Q: What does r2SCAN ΔSCF on r2SCAN+rVV10 geometries give for a surface Ti atom (bonded to 5 N, and to N of the adsorbate; 0.1 Å below the adsorbate-free surface's top heavy atom) beside intact adsorbed MeNH2 on bare TiN(100) surface (coverage = 0.86/nm2) (remark: its lab check passed, but had no case like this; its calibration, in a metal, may not carry over)?
A: The core-level Ti 2p3/2 binding energy (from the Fermi level, calibrated to one measured line) is 454.88 eV.

Q: What does LAK on r2SCAN geometries give for an O atom (bonded to 3 Ga; 3.39 Å from the defect) at an O vacancy (charge 0; the missing O was bonded to 4 Ga; nearest metals Ga at 2.0 Å, Ga at 2.1 Å, Ga at 2.3 Å, Ga at 2.3 Å and Ga at 3.1 Å) in amorphous form of Ga2O3 (remark: such values missed their lab check; a learned potential made the glass)?
A: The quadrupole coupling C_Q of ¹⁷O is 2.67 MHz.

Task: estimate the PBEsol (partly with r2SCAN force constants) + T-matrix and Boltzmann transport result for Be replacing In in bixbyite In2O3 (Ia-3, #206) (Be displaced from the C2 In site on relaxation, q = +3, without phonon-carrier scattering) (remark: the same calculation in r2SCAN missed its lab check on dopants that give free carriers; the defect's scattering is probably a little low).
Answer: threshold defect concentration (lowering the lattice thermal conductivity at 300 K by 10%) 2.8e+19 cm⁻³ and threshold defect concentration (lowering the lattice thermal conductivity at 300 K by 50%) 4.9e+20 cm⁻³

Q: What does HSE06 on r2SCAN+rVV10 geometries give for an antiparallel bilayer of CdBr2 in AbC AcB stacking (sites lettered from the bottom, anions in capitals) (remark: not checked against measurements)?
A: The valence band maximum relative to the vacuum above (at Γ) is -7.990 eV, the share of the valence band maximum on layer 1 from the bottom is 47 %, the share of the valence band maximum on layer 2 from the bottom is 53 %, the conduction band minimum relative to the vacuum above (at Γ) is -3.683 eV, the share of the conduction band minimum on layer 1 from the bottom is 51 % and the share of the conduction band minimum on layer 2 from the bottom is 49 %.

Task: estimate the r²SCAN result for P on O's site in alpha-quartz GeO2 (P3121).
Answer: distance from the P atom to its nearest neighbour, O (charge +7) 1.52 Å, displacement of the P atom from the lattice site (charge +7) 2.69 Å and displacement of the P atom from the lattice site (charge +3) 1.96 Å

Q: What does RPBE//rev-vdW-DF2 give for the step ZrHF3* + H* -> ZrF3* + H2* over Al-terminated D0₂₃ ZrAl3(110) (remark: this method puts whole depositions too far uphill)?
A: The reaction energy (each species adsorbed separately) is 0.73 eV.

Q: What does LAK + Landauer transport give for the C54 TiSi2 (131) twin boundary with Mg substituting for Si (1.37 solutes/nm², a < b < c setting) (remark: the same calculation in r2SCAN missed its lab check on pure metals' clean boundaries; may not be converged)?
A: The specific resistance added to the clean boundary's is -0.23 fΩ m², the specific resistance is 1.67 fΩ m², the mean electron reflection probability is 51.3 % and the Landauer conductance per area is 0.3062 ×10¹⁵ S/m².

Task: estimate the TASK on r2SCAN geometries result for BAs (F-43m) with 3.12% of the B atoms replaced by C (1.1×10²¹ cm⁻³) (periodic charge-neutral doping, pristine r2SCAN lattice constants, SOC not included) (remark: not checked against measurements; its carriers are neither clearly free nor bound).
Answer: shift on doping of the lowest level into which the conduction band edge splits -0.208 eV, spectral weight of the lowest level into which the conduction band edge splits 57 %, shift on doping of the second-lowest level into which the conduction band edge splits -0.034 eV, spectral weight of the second-lowest level into which the conduction band edge splits 32 %, shift on doping of the third-lowest level into which the conduction band edge splits 0.667 eV and spectral weight of the third-lowest level into which the conduction band edge splits 10 %

Task: estimate the HSE06 ΔSCF result for a Si atom (bonded to 1 H at 1.48 Å and 3 Si at 2.32 to 2.35 Å; bonded to the added H; 4.7 Å into the Si0.75Ge0.25 from the Si0.75Ge0.25/SiO2 interface at the channel's upper face) at N on Si's site with added H (charge 0; 3.2 Å into the Si0.75Ge0.25 from the Si0.75Ge0.25/SiO2 interface at the channel's upper face) in a stack of HfO2/SiO2 on Si0.75Ge0.25(001) strained to Si (remark: atoms' shifts narrowly missed their lab check; one small model of the interface; the alloy is an ordered stand-in; the frozen core made Si's shifts 12% too large in test molecules).
Answer: core-level Si 2p binding-energy shift (relative to the same atom without the defect) -0.34 eV

Task: estimate the HSE result for one C atom replacing Si in the vicinity of the Al2O3/4H-SiC(0001) interface (0.6 Å into the 4H-SiC from interface 2, the C face, (000-1), of 4H-SiC against Al2O3, at a site bonded to 4 C, Fermi level at the VBM of 4H-SiC, against graphite and Si) (remark: one site in one model; includes a wider rearrangement of the stack; not checked against measurements).
Answer: formation energy (charge +2) 0.85 eV, formation energy (charge +1) 2.40 eV, formation energy (charge 0) 4.14 eV and formation energy (charge -1) 5.54 eV

Q: What does optB88-vdW//rev-vdW-DF2 give for Al(CH3CH(CH2)CH3)2(Me-amd) adsorbed on Al-terminated RuAl(100) (Me-amd: N,N'-dimethylacetamidinate) (remark: the same calculation in rev-vdW-DF2 missed its lab check on binding energies)?
A: The harmonic free energy of adsorption at 10 Pa (300 °C) is 0.04 eV and the harmonic free energy of adsorption at 10 Pa (400 °C) is 0.38 eV.

Q: What does HSE give for a Pt interstitial in rock-salt PbSe?
A: The distance from the Pt atom to its nearest neighbour, Se (charge 0) is 2.40 Å.

Task: estimate the HSE result for a defect pair of Ga replacing Hf and F replacing O in ordered Hf0.5Zr0.5O2 (Pc, #7) (spin-1/2 center of approximate C1 symmetry in the +1 charge state, on the O site bonded to 2 Hf and 1 Zr (mean bond length 2.11 Å), polar o-phase, Hf and Zr ordered on alternate (001) planes) (remark: a lower, rearranged state exists).
Answer: net spin on all the F atoms 0.00 electrons, net spin on all the Ga atoms -0.01 electrons, net spin on all the Hf atoms -0.01 electrons, net spin on all the O atoms 1.03 electrons and net spin on all the Zr atoms -0.02 electrons

Task: estimate the r2SCAN+rVV10 on rev-vdW-DF2 geometries result for an ordered monolayer of the amine C10H6F17N (R-NH2 → RNH2*, R = 1H,1H,2H,2H-perfluorodecyl) on bare GaN(10-10) surface (3.04 molecules/nm², 1 per cell) (remark: this kind of calculation missed its lab check; such changes were mostly too negative; protons moved, so the layer isn't quite the equation's product).
Answer: change in work function on coating (the step in the vacuum level, with no band bending) 0.19 eV

Q: What does ωB97M-V/C-PCM//B3LYP-D4 give for the aqueous cleavage of the Ge-Si bond of Ge(OH)2-Si on an edge of a ten-atom cage cut from silicon and capped with H, as on a (100) face, with Si elsewhere (a cluster model of SiGe) by water (direct reaction in pure water with 3 more waters included explicitly, no intermediate adduct) (remark: this method missed its lab check)?
A: The Gibbs energy of the reactant complex relative to the separated reactants (25 °C) is 2.7 kJ/mol, the Gibbs energy of the intermediate relative to the separated reactants (with the bond broken and a new group on the center, 25 °C) is 132.8 kJ/mol, the Gibbs energy of the second transition state relative to the separated reactants (H transfer, 25 °C) is 132.9 kJ/mol and the Gibbs energy of the product complex relative to the separated reactants (25 °C) is 14.6 kJ/mol.

Q: What does r2SCAN with half a core hole give for an O atom (neighbours Ga at 1.89 Å (which has 4 O), Zn at 1.97 Å (4 O), Zn at 2.01 Å (4 O), In at 2.25 Å (6 O); 3.89 Å from the defect) at an O vacancy (charge +2; the missing O was bonded to 1 In, 1 Ga and 1 Zn; nearest metals Zn at 2.7 Å, Zn at 2.7 Å, Ga at 2.8 Å, In at 3.1 Å and Ga at 3.6 Å) in amorphous In-Ga-Zn oxide (In:Ga:Zn = 2:1:2) (1 eV broadening, energy scale calibrated to ZnO's measured peak) (remark: such values missed their lab check; a learned potential made the glass; includes a lasting rearrangement of the glass)?
A: The onset of the O K-edge absorption (where the cross-section reaches 0.25 Mb) is 532.31 eV, the centroid of the O K-edge absorption (over 528 to 548 eV) is 538.73 eV, the peak energy of the O K-edge absorption (1st of 2 peaks) is 536.3 eV and the peak energy of the O K-edge absorption (2nd of 2 peaks) is 539.2 eV.